DFT results

Formula	Symmetry	System	Method	Remark	Result	experimental value
ordered Na₀.₅Li₀.₅S	P6₃/mmc, hexagonal	-	PBE+D4	-	computed band gap 1.19 eV	-
ordered Sr₀.₅Ca₀.₅ZrO₃	I4̄2m, tetragonal	under uniaxial strain of +2% in the [001] direction	GGA-PBEsol	-	strain energy 4.973 meV per atom; longitudinal stress in uniaxial tension (+) or compression (−) 5.969 GPa	-
NaCl-type barium monosulfide	-	-	GW (G0W0@PBE)	-	computed direct band gap 3.713 eV	smallest direct gap = 3.94 eV (NaCl structure, 2 K, at X)
wurtzite AlN	P63mc	+2.4% uniaxial strain along [11-20], other dimensions held	MEAM (force field)	-	strain energy 5.560 meV per atom; longitudinal stress in uniaxial tension (+) or compression (−) 6.662 GPa	-
Cr4GaAlC2	P-6m2	+1% biaxial strain in the (0001) plane, other dimensions held	GGA-PBEsol	-	computed band gap 0.00 eV	-
ordered Ba₀.₅Sr₀.₅FCl	Imma, orthorhombic	+1% [010] uniaxial strain, lateral dimensions fixed	PBE+D3(BJ)	-	computed band gap 5.67 eV	-
ReS₄V	P3̄m1, trigonal	at 0.5 GPa	rev-vdW-DF2	-	lattice constant a 3.153 Å; cell parameter along the c axis 23.43 Å; calculated density 6.015 g/cc; average nearest-neighbor distance 2.372 Å	-
ScGa3C3	P-6m2	-	GGA-PBEsol	-	computed band gap 0.00 eV	-
CdO₆Zn₅	P3m1, trigonal	-	GGA-PBE	doubtful: the gap is so narrow that the bands may be inverted	CBM effective mass 0.08 mₑ	-
Hf₃NbO₈	Pm3̄m, cubic	-	GGA-PBEsol	-	V/N 10.5 Å3/atom	-
FeCoPt2	Fm-3m	-	GGA-PBEsol	not the ground state	magnetic moment per atom 1.40 μB per atom	-
GeMg₃O₄	Cm, monoclinic	-	vdW-DF-cx	doubtful	reciprocal of the direction-averaged inverse hole effective mass 1.927 mₑ	-